First-principles data

At the HSE06 level, Ge on Hf's site in HfSiO4 in I41/amd shows a nearest-neighbour Ge–O distance, charge state +2 of 1.85 Å, a displacement of Ge from the lattice site in charge state +2 of 0.48 Å, a nearest-neighbour Ge–O distance, charge state 0 of 1.92 Å, a displacement of Ge from the lattice site in charge state 0 of 0.27 Å, a nearest-neighbour Ge–O distance, charge state -2 of 2.21 Å and a displacement of Ge from the lattice site in charge state -2 of 0.01 Å.

At the DD-RSH-CAM level, Ge on Zr's site in HfZrO4 in Cmmm shows a nearest-neighbour Ge–O distance, charge state -2 of 2.18 Å and a displacement of Ge from the lattice site in charge state -2 of 0.05 Å.

At the HSE06 level, germanium on the lead site in O6Pb2TiZr in R3m (Wyckoff 3a site, 9-fold coordinated by O, mean neighbour distance 2.77 Å) (remark: this charge state isn't settled) shows a nearest-neighbour Ge–O distance, charge state +2 of 1.79 Å, a displacement of Ge from the lattice site in charge state +2 of 1.55 Å, a nearest-neighbour Ge–O distance, charge state 0 of 1.93 Å and a displacement of Ge from the lattice site in charge state 0 of 0.53 Å.

At the r2SCAN level, Ge on Ta's site in B-Ta2O5 in C2/c shows a nearest-neighbour Ge–O distance, charge state -3 of 1.92 Å and a displacement of Ge from the lattice site in charge state -3 of 0.14 Å.